step Ru(OH)* + H* ⟶ H2O* + Ru* on the Ru(10-11) slab / harmonic transition-state theory on rev-vdW-DF2 (remark: this method missed its lab check on barriers; the saddle is only one stage's, and another may be higher; DFT didn't follow the whole path) / log10(kf/s⁻¹) at 200 °C, per site at unit coverages: -2.2 / log10(kf/s⁻¹) at 300 °C, per site at unit coverages: 0.4 / log10(kf/s⁻¹) at 400 °C, per site at unit coverages: 2.2 / log10 of the backward rate constant in site⁻¹ s⁻¹ at 300 °C and unit coverages: 10.1
reaction cyclo[CH2CH2CH2CHCHCH]* → chd* + H* on Si-terminated C54-TiSi2(111), chd: 1,3-cyclohexadiene / harmonic transition-state theory on rev-vdW-DF2 (remark: this method missed its lab check on barriers) / log10 k_fwd (s⁻¹) at 200 °C: 4.7 / log10 k_fwd (s⁻¹) at 300 °C: 6.2 / log10 k_fwd (s⁻¹) at 400 °C: 7.3 / log10 of the backward rate constant in site⁻¹ s⁻¹ at 300 °C and unit coverages: 9.4
surface reaction Ir(PF3)_ad → Ir_ad + PF3_ad on IrSi(011) (Si-terminated, b < a < c axis convention) / harmonic transition-state theory on r2SCAN+rVV10//rev-vdW-DF2 (remark: the same calculation in rev-vdW-DF2 missed its lab check on barriers) / log10 k_fwd (s⁻¹) at 200 °C: -8.6 / log10 k_fwd (s⁻¹) at 300 °C: -5.0 / log10 k_fwd (s⁻¹) at 400 °C: -2.4 / log10 of the backward rate constant in site⁻¹ s⁻¹ at 300 °C and unit coverages: 3.8
the reaction Mo((CH3)3CN)2(N(CH3)2)2* → Mo((CH3)3CN)2(N(CH3)2)* + N(CH3)2* on Mo(321) / harmonic transition-state theory on optB88-vdW//rev-vdW-DF2 (remark: the same calculation in rev-vdW-DF2 missed its lab check on barriers) / log10 k_fwd (s⁻¹) at 200 °C: 8.9 / log10 k_fwd (s⁻¹) at 300 °C: 9.3 / log10 k_fwd (s⁻¹) at 400 °C: 9.7 / log10 of the backward rate constant in site⁻¹ s⁻¹ at 300 °C and unit coverages: -13.2 / log10 of the reaction probability per gas-surface collision at 300 °C: 0.0
decomposition of chemisorbed or physisorbed CH3CC to surface-bound CH2CC and H on Ni/Si-terminated NiSi(111) / harmonic transition-state theory on r2SCAN+rVV10//rev-vdW-DF2 (remark: the same calculation in rev-vdW-DF2 missed its lab check on barriers) / log10 k_fwd (s⁻¹) at 200 °C: 7.5 / log10 k_fwd (s⁻¹) at 300 °C: 8.5 / log10 k_fwd (s⁻¹) at 400 °C: 9.1 / log10 of the backward rate constant in site⁻¹ s⁻¹ at 300 °C and unit coverages: 3.8
surface reaction Ti(NH3)F_ads → TiF_ads + NH3_ads at the N/Ti-terminated (100) surface of TiN / harmonic transition-state theory on RPBE//rev-vdW-DF2 / log10 k_fwd (s⁻¹) at 200 °C: 8.8 / log10 k_fwd (s⁻¹) at 300 °C: 9.5 / log10 k_fwd (s⁻¹) at 400 °C: 10.1
surface reaction CH3CH2CH3_ads → CH3CH2CH2_ads + H_ads on single-crystal Ir(111) / harmonic transition-state theory on RPBE//rev-vdW-DF2 (remark: the reactant is unbound in this method, so this means little) / log10 k_fwd (s⁻¹) at 200 °C: 3.8 / log10 k_fwd (s⁻¹) at 300 °C: 5.3 / log10 k_fwd (s⁻¹) at 400 °C: 6.3
CH3CHC* + O* → CH2CHC* + OH* on Co(0001) / harmonic transition-state theory on optB88-vdW//rev-vdW-DF2 (remark: the same calculation in rev-vdW-DF2 missed its lab check on barriers) / log10(kf/s⁻¹) at 200 °C, per site at unit coverages: 2.6 / log10(kf/s⁻¹) at 300 °C, per site at unit coverages: 4.4 / log10(kf/s⁻¹) at 400 °C, per site at unit coverages: 5.6 / log10 of the backward rate constant in site⁻¹ s⁻¹ at 300 °C and unit coverages: 7.9
the reaction CCHCHCHCHC* → 2 CHCHC* on Si-terminated Mo3Si(110) / harmonic transition-state theory on optB88-vdW//rev-vdW-DF2 (remark: the same calculation in rev-vdW-DF2 missed its lab check on barriers) / log10 k_fwd (s⁻¹) at 200 °C: 2.2 / log10 k_fwd (s⁻¹) at 300 °C: 4.1 / log10 k_fwd (s⁻¹) at 400 °C: 5.5 / log10 of the backward rate constant in site⁻¹ s⁻¹ at 300 °C and unit coverages: -2.2
the reaction CH2NH2* → CH2* + NH2* on Si-terminated HfSi(210) (axes b < c < a) / harmonic transition-state theory on rev-vdW-DF2 (remark: this method missed its lab check on barriers) / log10 k_fwd (s⁻¹) at 200 °C: 4.1 / log10 k_fwd (s⁻¹) at 300 °C: 5.8 / log10 k_fwd (s⁻¹) at 400 °C: 7.0 / log10 of the backward rate constant in site⁻¹ s⁻¹ at 300 °C and unit coverages: -1.8
the reaction Mo(CH3NCH2)(N(CH3)2)3* → Mo(N(CH3)2)3* + CH3NCH2* on Si-terminated tetragonal MoSi2(112) / harmonic transition-state theory on rev-vdW-DF2 (remark: this method missed its lab check on barriers; the saddle has no imaginary mode on a rigid slab; the surface itself rearranges) / log10 k_fwd (s⁻¹) at 200 °C: 5.3 / log10 k_fwd (s⁻¹) at 300 °C: 6.4 / log10 k_fwd (s⁻¹) at 400 °C: 7.3 / log10 of the backward rate constant in site⁻¹ s⁻¹ at 300 °C and unit coverages: -9.3
decomposition of chemisorbed or physisorbed CH3C(C)CH2 to surface-bound CH3C(C)CH and H on Al/Ni-terminated NiAl(110) / harmonic transition-state theory on r2SCAN+rVV10//rev-vdW-DF2 (remark: the same calculation in rev-vdW-DF2 missed its lab check on barriers) / log10 k_fwd (s⁻¹) at 200 °C: 2.8 / log10 k_fwd (s⁻¹) at 300 °C: 4.6 / log10 k_fwd (s⁻¹) at 400 °C: 5.9 / log10 of the backward rate constant in site⁻¹ s⁻¹ at 300 °C and unit coverages: 4.7
reaction SiCl* + H* → HCl* + Si* on Si-terminated CoSi2(111) / harmonic transition-state theory on optB88-vdW//rev-vdW-DF2 (remark: the same calculation in rev-vdW-DF2 missed its lab check on barriers) / log10(kf/s⁻¹) at 200 °C, per site at unit coverages: -3.4 / log10(kf/s⁻¹) at 300 °C, per site at unit coverages: -0.3 / log10(kf/s⁻¹) at 400 °C, per site at unit coverages: 1.8 / log10 of the backward rate constant in site⁻¹ s⁻¹ at 300 °C and unit coverages: 8.9
SiH3OC(CH3)(CHC(CH3)(O))* → SiH3* + acac* on Rh(211), acac: acetylacetonate / harmonic transition-state theory on rev-vdW-DF2 (remark: this method missed its lab check on barriers; a lower, chelated state may have been missed; the path may rise further; it probably has a faster way to split; only an estimate, as no saddle converged; further bonds break past the saddle) / log10 k_fwd (s⁻¹) at 200 °C: 11.4 / log10 k_fwd (s⁻¹) at 300 °C: 11.7 / log10 k_fwd (s⁻¹) at 400 °C: 11.9
the reaction Si2H6* → SiH3SiH2* + H* on Si-terminated TiSi(210) (axes b < c < a) / harmonic transition-state theory on RPBE//rev-vdW-DF2 (remark: an adsorbate has partly split; the barrier may be far too high, as the path may not begin at the reactant's lowest pose) / log10 k_fwd (s⁻¹) at 200 °C: 9.4 / log10 k_fwd (s⁻¹) at 300 °C: 10.2 / log10 k_fwd (s⁻¹) at 400 °C: 10.8
the reaction HCO* → CO* + H* on Si-terminated NbSi2(10-12) / harmonic transition-state theory on r2SCAN+rVV10//rev-vdW-DF2 (remark: the same calculation in rev-vdW-DF2 missed its lab check on barriers; the surface itself rearranges) / log10 k_fwd (s⁻¹) at 200 °C: 1.9 / log10 k_fwd (s⁻¹) at 300 °C: 3.9 / log10 k_fwd (s⁻¹) at 400 °C: 5.4 / log10 of the backward rate constant in site⁻¹ s⁻¹ at 300 °C and unit coverages: -0.2